Computed values

Within r²SCAN, orthorhombic Hf<sub>11</sub>Co<sub>4</sub>Al<sub>9</sub> (space group Cmmm) is found to have a density of states at the Fermi level with spin-orbit coupling of 0.40 per eV per atom and a cohesive energy E<sub>c</sub> including the spin-orbit interaction of 5.34 eV atom⁻¹.

Within r²SCAN, monoclinic Au<sub>4</sub>Ga<sub>2</sub>Sn<sub>5</sub> (space group C2/m) is found to have a density of states at the Fermi level with spin-orbit coupling of 0.40 per eV per atom.